compound	symmetry	system	method	remark	result
Co₃Cu₂Ni	C2/m	-	SevenNet-0 (machine-learned potential)	-	bulk elastic modulus 182 GPa
Co2Cu5Ni5	C2/m	on the lattice of Co2Pt5Ni5	GGA-PBEsol	-	electronic DOS in a window of about ±0.4 eV centered on the Fermi energy 1.258 states/eV per atom; electron spin polarization in an energy window around EF -57.51 %; maximum local spin moment 1.878 μ_B
Ti₃Mo₂C₂N₃	R3m	at 4 gigapascals	PET-OMat-S (machine-learned potential)	-	volume per atom 9.9 Å³ per atom
Ni3GeS4	Pc	-	HSE	doubtful: it includes the strain energy of another functional's geometry	relative energy E_rel (reference: I4̄2m ordering) -47.24 meV/atom